formula	space group	case	theory	result
Hf2MoRu	#123	-	rSCAN	density of states within about 0.2 eV of the Fermi level 0.809 states/eV per atom; mean Fermi velocity 5.116 10⁵ m/s
MnNi3S4	#215	-	WC	density of states within about 0.2 eV of the Fermi level 0.502 states/eV per atom
HfRhP	P-62m	on the lattice of TaRhP	LDA	density of states within about 0.2 eV of the Fermi level 0.495 states/eV per atom
Pd2SrZr	#123	biaxially strained by -0.5% in the (001) plane	rMS-RPBEl	density of states within about 0.2 eV of the Fermi level 0.639 states/eV per atom; mean Fermi velocity 4.167 10⁵ m/s; energy relative to the unstrained cell 0.617 meV/atom; mean in-plane stress, positive in tension -0.708 GPa
W2B	I4/mcm	+4.5% uniaxial strain along [100]	LDA	density of states within about 0.2 eV of the Fermi level 0.577 states/eV per atom; energy relative to the unstrained cell 29.96 meV/atom; uniaxial stress, positive in tension 17.13 GPa
Ti2Rh4SiGe	Cmmm	+1.5% biaxial strain in the (001) plane	optB88-vdW	density of states within about 0.2 eV of the Fermi level 0.436 states/eV per atom
hcp hafnium	-	biaxially strained by -0.5% in the (10-10) plane	r²SCAN	density of states within about 0.2 eV of the Fermi level 0.664 states/eV per atom; mean Fermi velocity 4.636 10⁵ m/s; Drude plasma energy (mean over directions) 4.316 eV; resistivity times mean free path, ρλ (mean over directions) 13.95 10⁻¹⁶ Ω m²; energy relative to the unstrained cell 0.622 meV/atom; mean in-plane stress, positive in tension -1.076 GPa
C49-titanium disilicide	-	uniaxially strained by +3% along [001]	WC	density of states within about 0.2 eV of the Fermi level 0.277 states/eV per atom